{"compound": "substitutional nitrogen impurity (N_O) in low-density (5.53 g cm⁻³) amorphous InGaZnO4", "system": "on the oxygen site formerly bound to zinc at 1.82 Å, gallium at 1.90 Å and indium at 2.21 and 2.49 Å", "method": "r²SCAN", "remark": "a learned potential made the glass; not checked against measurements, and a related check on crystals missed; the RPA puts such levels lower in energy; one site in one model", "(+/−) CTL below the CBM [eV]": 1.23}